Computed values

- diamond cubic Si, Co_{Si}, net charge -2, spin state S = 3/2, defect symmetry ~Td: PBEsol on HSE06 geometries (remark: sensitive to the k-mesh) total spin population on the Co atoms 1.22 electrons, total spin population on the Si atoms 1.78 electrons